Simulation summary

We ran SOGGA on NiPt₇Cu in Imm2 (remark: doubtful: it includes the strain energy of another functional's geometry) and found that its mixing energy relative to Ni₈Cu and Pt₈Cu in the I4/mmm structure is -3.962 meV/atom. We ran AM05 on Ni₄Pt₄Cu in I4/mmm (remark: doubtful: it includes the strain energy of another functional's geometry) and found that its mixing energy relative to Ni₈Cu and Pt₈Cu in the I4/mmm structure is -11.58 meV/atom.